Computed values

MgSO4 (Pnma) by r²SCAN -> average Bader volume per Mg atom 4.9 Å3, average Bader volume per S atom 3.3 Å3, average Bader volume per O atom 14.9 Å3
PaBr4F (I4/m, no. 87) by r2SCAN + SOC -> VB spin splitting 0.00 meV, coefficient α of the SOC-induced valence-band spin splitting 0.00 eV Å, SOC-induced conduction-band spin splitting 0.00 meV, spin-splitting strength α in the conduction band 0.00 eV Å
intermetallic Pt2Cu3 (C2/m, no. 12) by r²SCAN -> partial DOS of Pt 5d states at EF per eV and Pt atom 0.67, partial DOS of Cu 3d states at EF per eV and Cu atom 0.18
yttrium zinc telluride (Y3ZnTe) (C2/m, no. 12) by r2SCAN+rVV10 -> partial DOS of Y 4d states at EF per eV and Y atom 0.71, partial DOS of Zn 3d states at EF per eV and Zn atom 0.013, partial DOS of Te 5s states at EF per eV and Te atom 0.009, partial DOS of Te 5p states at EF per eV and Te atom 0.043